DFT results

Formula & Space group & System & Functional & Remark & Result \\
\hline
PbCdOCl2 & P21/c & (010) surface, 6.0 Å film & DFT-PBEsol & - & electron affinity 3.54 eV \\
Cu2In2S3Te & C2 & point defect I_S (site 1 of 2), 16.7% I doping & DFT-HSE06 & - & calculated widest gap near the Fermi level 0.497 eV; calculated gap between filled and empty levels 0.000 eV \\
MnS2 & Pm & - & PBEsol+DMFT & - & largest lasting moment of a d shell in the paramagnet 2.704 μB; largest instantaneous moment of a d shell 3.033 μB \\
Ta8Nb2C7S & Cm & close pair & HISS & - & density of states within about 0.4 eV of the Fermi level 0.263 states/eV per atom \\
Y6GaAs2 & - & thin film exposing the (10-10) face, thickness ≈ 14 Å, indices referred to the ordered cell, Lu substituted for the outermost Y & SG4 & - & density of states within about 0.2 eV of the Fermi level 1.231 states/eV per atom \\
Sc2HfZr2Co2 & P1 & - & r2SCAN+rVV10 & doubtful: it includes the strain energy of another functional's geometry & formation energy -0.15 eV/atom \\
Fe13Ge3 & Pm-3m & point defect Cd_Ge, 1 in every 6 substituted & DFT-PBEsol & - & substitution energy 2.25 eV \\
Ca4Rh3H12 & Im-3m & point defect N_H (1-fold site), 1 in every 24 substituted & DFT-PBEsol & doubtful & density of states within about 0.4 eV of the Fermi level 0.100 states/eV per atom \\